HfPdAgSi$_2$ [I$\bar{4}$m2, no. 119]; DFT-HSE06; formation energy -0.46 eV per atom
HfTi$_2$SiC$_4$ [P3m1, no. 156], -0.8% equibiaxial strain in (0001); TM; V/N 12.8 Å³ per atom
In$_3$BP$_4$ [P$\bar{4}$m2, no. 115]; TM; V/N 21.3 Å³ per atom
GaSb$_3$STe$_5$ [R3m, no. 160]; r²SCAN+rVV10; V/N 29.7 Å³ per atom
Ti2RhSi2 [P4/mbm]; r²SCAN+D3(BJ)-ATM; V/N 14.4 Å³ per atom
Cs$_2$YAgBr$_6$ [Fm$\bar{3}$m, no. 225]; revPBE0; theoretical electronic band gap 5.40 eV
SrAgCu$_2$ [R$\bar{3}$m, no. 166]; MACE-MPA-0 (machine-learned potential) (remark: without LO-TO splitting); highest-frequency Γ mode without LO–TO splitting 184 cm^-1
Ca$_2$Au$_3$Si [Pmm2, no. 25]; vdW-DF-cx (remark: doubtful: it includes the strain energy of another functional's geometry); formation energy -0.67 eV per atom
Hf2Zr2Al3 [P6/mmm]; HISS (remark: without LO-TO splitting); highest-frequency Γ mode without LO–TO splitting 412 cm^-1
ordered InPSTe$_{2.5}$Se$_{0.5}$ [P1, no. 1], +0.5% [010] uniaxial strain; DFT-r2SCAN (remark: doubtful); static k value 12.6
Na$_2$GeN$_2$ [I4/mmm, no. 139]; DFT-HSE06; lowest zone-center optical phonon frequency (negative if imaginary) 97.96 cm^-1
GeSi7 [P-4m2]; PET-OMat-S (machine-learned potential); V/N 20.8 Å³ per atom
Sc$_3$In$_3$ZrSe$_8$ [R$\bar{3}$m, no. 166]; DFT-PBEsol; formation energy -1.22 eV per atom
ordered Cd$_{0.75}$Zn$_{0.25}$Te$_{0.75}$S$_{0.25}$ [Pmm2, no. 25], -2% [001] uniaxial strain; DFT-r2SCAN (remark: without LO-TO splitting); highest-frequency Γ mode without LO–TO splitting 260 cm^-1
CsK$_2$F$_3$ [P$\bar{3}$m1, no. 164]; DFT-PBEsol (remark: without LO-TO splitting); highest-frequency Γ mode without LO–TO splitting 271 cm^-1
ScIrGa2 [Cmcm], +3% uniaxial strain along [010]; DFT-PBEsol; lowest zone-center optical phonon frequency (negative if imaginary) 56.89 cm^-1